| Formula | Space group | Method | Re(ε) at 633 nm | Absorptive part ε2 of the complex permittivity for 633 nm light |
|---|---|---|---|---|
| Ta2RhPt intermetallic | #123 | r²SCAN | 4.2 | 32 |